{"formula": "trigonal SrRuOsO6", "sg": "P312", "xc": "r²SCAN", "root mean square atomic displacement (Sr, ∥ c, 298 K) [Å]": 0.079, "square root of the mean-square displacement (MSD) of Sr along an axis normal to c at 298 K [Å]": 0.095, "root mean square atomic displacement (Ru, ∥ c, 298 K) [Å]": 0.079, "square root of the mean-square displacement (MSD) of Ru along an axis normal to c at 298 K [Å]": 0.065, "root mean square atomic displacement (Os, ∥ c, 298 K) [Å]": 0.078, "square root of the mean-square displacement (MSD) of Os along an axis normal to c at 298 K [Å]": 0.064}